Crystal & Space group & Case & Theory & Remark & Theoretical bandgap [eV] & experiment \\
\hline
CdI2-type MgBr$_2$ & P$\bar{3}$m1 & isolated sheet, 3-layer slab & HSE06@PBE & - & 5.80 & bulk MgBr2 (P-3m1): band gap 8.2 eV \\
rhombohedral GePbCSn & R3m & - & DFT (PBEsol) & - & 0.00 & - \\
orthorhombic TiSiO$_4$ & Cmmm & (010) slab, thickness t = 9.4 Å & PBE+U & - & 1.11 & - \\
tolbachite (CuCl$_2$) & C2/m & isolated sheet, 3-layer slab & PBE+D3(BJ) & doubtful: the gap is so narrow that the bands may be crossed or inverted & 0.12 & - \\